DFT results

We ran PET-OMat-S (machine-learned potential) on the (1 0 0) facet of TiVO4 (P-421m) (9.1-Å-thick slab) and found that its surface energy σ is 0.69 J/m^2.
When ordered Mg0.2Cd0.8Se (R3m) is calculated with PET-OMat-S (machine-learned potential) (remark: without LO-TO splitting), the highest Γ-point phonon frequency is 286 1/cm.